Calculated properties

Sc2TaRu5Si2 (P4/mbm); r²SCAN; volume-normalized absorption cross section of a small nanosphere in water (400–700 nm) 7.6 μm²/μm³; volume-normalized absorption cross section of a small nanosphere in water (700–1350 nm) 3.2 μm²/μm³
Ca3Ag3P (Cmcm); r²SCAN; volume-normalized absorption cross section of a small nanosphere in water (400–700 nm) 33 μm²/μm³; volume-normalized absorption cross section of a small nanosphere in water (700–1350 nm) 5.5 μm²/μm³
SrLa₂Ir intermetallic (R3̄m, rhombohedral); r²SCAN; volume-normalized absorption cross section of a small nanosphere in water (400–700 nm) 30 μm²/μm³; volume-normalized absorption cross section of a small nanosphere in water (700–1350 nm) 7.0 μm²/μm³
PrPtSn intermetallic (Pnma, orthorhombic); r²SCAN; volume-normalized absorption cross section of a small nanosphere in water (400–700 nm) 17 μm²/μm³; volume-normalized absorption cross section of a small nanosphere in water (700–1350 nm) 6.7 μm²/μm³